First-principles data

r2SCAN meta-GGA gives the neutral phosphorus vacancy (VP) in Cd2RaP2 (I4/mmm, no. 139) (25-atom cell) (remark: doubtful: the moment doesn't fit the electron count, so bands are partly filled on this k-mesh) a computed max. energy gap near E_F of 0.914 eV and a computed ε(lowest unoccupied) − ε(highest occupied) of 0.000 eV.

HSE06 hybrid DFT gives a cadmium-on-zinc substitution (CdZn) in InZnAsSe (R3m, no. 160) (1 in 7) a computed max. energy gap near E_F of 0.971 eV and a computed ε(lowest unoccupied) − ε(highest occupied) of 0.971 eV.

DFT (PBEsol) gives Sc substituting for Ca in CaSn2Se3 (C2/m) (1 in 5) a computed max. energy gap near E_F of 0.408 eV and a computed ε(lowest unoccupied) − ε(highest occupied) of 0.000 eV.

r2SCAN+rVV10 predicts that RuSr2NaO6 (P21/c, no. 14) has a computed max. energy gap near E_F of 0.429 eV and a computed ε(lowest unoccupied) − ε(highest occupied) of 0.000 eV.

revTPSS predicts that SnGe2STe2 (Pm, no. 6) has a computed max. energy gap near E_F of 0.829 eV and a computed ε(lowest unoccupied) − ε(highest occupied) of 0.829 eV.

r2SCAN+rVV10 predicts that Cr substituting for Cd in CdCN2 (R-3m) (1 in 8) has a computed max. energy gap near E_F of 1.583 eV and a computed ε(lowest unoccupied) − ε(highest occupied) of 0.000 eV.

HSE06 hybrid DFT gives Ru substituting for Ta in SrTa2O6 (Pnma) (1 in 8) a computed max. energy gap near E_F of 2.617 eV, a computed ε(lowest unoccupied) − ε(highest occupied) of 2.617 eV, a total spin magnetic moment of the cell of 3 μB and a maximum local spin moment of 1.778 μB. Measurements on undoped SrTa2O6 (orthorhombic, Pnma) find a band gap of 4.4 eV.

DD-PBE0 gives Ru substituting for Si (site 2 of 5) in 15R-SiC (R3m) (1 in 20) a computed max. energy gap near E_F of 1.531 eV and a computed ε(lowest unoccupied) − ε(highest occupied) of 1.531 eV. In experiments on undoped SiC (15R, R3m), the band gap is 3.02 eV (0 K, indirect).

GW (G0W0@r2SCAN) gives a tin-on-silicon substitution (SnSi) in ZnSiO3 (Ibam, no. 72) (25% Sn) a computed max. energy gap near E_F of 5.287 eV and a computed ε(lowest unoccupied) − ε(highest occupied) of 5.287 eV.

HSE06 hybrid DFT predicts that Ag2MgGeSe4 (I-4, no. 82) has a computed max. energy gap near E_F of 1.593 eV and a computed ε(lowest unoccupied) − ε(highest occupied) of 1.593 eV.

r2SCAN+D3(BJ) gives the neutral barium vacancy (VBa) in Ba4P2S (I41/amd, no. 141) (28-atom cell) a computed max. energy gap near E_F of 0.906 eV and a computed ε(lowest unoccupied) − ε(highest occupied) of 0.000 eV.

r2SCAN+rVV10 predicts that Ca substituting for W in BaWO4 (C2/c) (1 in 4) (remark: doubtful) has a computed max. energy gap near E_F of 2.403 eV.